* substrate-free Hf$_{0.5}$Zr$_{0.5}$O$_2$ film 8 cation layers thick, cut parallel to the (112) plane of the tetragonal P42/nmc crystal, Miller indices referred to a 3.6 × 3.6 × 5.2 Å cell, alternating Hf and Zr planes, under -3% biaxial strain, clean surfaces: LDA on r2SCAN+rVV10 geometries (remark: not checked against measurements) E$_{bulk}$(parent crystal, same strain) − E$_{bulk}$(monoclinic P21/c, unstrained) 114.8 meV per cation
* substrate-free HfO$_2$ film with a thickness of 8 cation layers, cut parallel to the (011) plane of the polar Pca21 crystal, ε$_{biaxial}$ = -1.5%, bare slab, polar axis ∥ [001], +/− faces defined by as-cut P: r2SCAN on r2SCAN+rVV10 geometries (remark: not checked against measurements) E$_{bulk}$(parent crystal, same strain) − E$_{bulk}$(monoclinic P21/c, unstrained) 87.2 meV per cation
* substrate-free ZrO$_2$ film with a thickness of 6 cation layers, cut parallel to the (001) plane of the polar Pca21 crystal, ε$_{biaxial}$ = +3%, bare slab, polar axis ∥ [001], +/− faces defined by as-cut P: one-shot HSE06 on r2SCAN+rVV10 orbitals and geometries (remark: not checked against measurements) E$_{bulk}$(parent crystal, same strain) − E$_{bulk}$(monoclinic P21/c, unstrained) 143.3 meV per cation